* Pb2SSe (P4/mmm), (110) surface, 6.0 Å film: PBEsol ionization energy 4.38 eV
* Ag3Au(11-20) slab (#166), thickness t = 7.2 Å: PBEsol surface energy 1.20 J/m2
* wurtzite indium antimonide(11-20) slab, thickness t = 4.7 Å: LDA electron affinity 3.83 eV; vs measured: InSb (F-43m): electron affinity = 4.59 eV (300 K)
* MoReS4 (Pm), sheet, 1 layer: rev-vdW-DF2 work function 4.69 eV
* PbBrI (#156), freestanding sheet, 2 ML: HSE06@PBE (remark: doubtful) electron affinity 4.08 eV
* HCdOCl(11-20) slab (#186), thickness t = 9.1 Å: HSE06@PBE theoretical smallest direct gap 4.459 eV
* Ga2InScB4N8 (#5): PBEsol volume 8.8 Å³/atom
* CsCaBrCl2 (P4/mmm): r2SCAN theoretical band gap 5.52 eV
* V2Cl3Br3, sheet: PBE theoretical band gap 0.00 eV
* HfTiGe2 (Amm2), (010) surface, 7.6 Å film: MS2 theoretical band gap 0.00 eV
* geikielite (magnesium titanate), (0001)-oriented surface, thickness t = 4.6 Å: PBE electron affinity 1.45 eV
* RuOsP4 (#14): PBE (remark: doubtful: it includes the strain energy of another functional's geometry) energy of formation -0.58 eV/atom